First-principles data

a-In–Ga–Zn–O with cation ratio In:Ga:Zn = 3:1:1, H atom (neighbours Zn at 1.76 Å (which has 3 O), In at 1.91 Å (5 O), In at 2.01 Å (5 O); nearest O at 2.49 and 2.57 Å) at an O vacancy with one H 3.6 Å away (charge -1; as H on metal; the missing O was bonded to 2 In and 1 Zn; the metals nearest to the vacant site are In at 1.6 Å, In at 2.1 Å, In at 2.2 Å, Zn at 2.6 Å and Zn at 3.1 Å) | r2SCAN (remark: such values missed their lab check, which had only other elements; a learned potential made the glass; it may ionize in a larger cell; metals trap two of the electrons, and in HSE06 such forms are almost never as stable as charge +1) | C_Q(²H): -0.047 MHz | electric field gradient asymmetry parameter: 0.12
bare W(110), O atom (in C8H10O2Ru; bonded to C, and to W of the surface) of the adsorbed product of the step Ru(dmbd)(CO)3 → Ru(dmbd)(CO)2* + CO* (dmbd = 2,3-dimethylbutadiene), coverage 0.88 per nm² | PBEsol ΔSCF on r2SCAN+rVV10 geometries (remark: its lab check passed, but had no case like this; the product may have lower forms) | O 1s binding energy (referenced to the Fermi level, calibrated to one measured line): 530.86 eV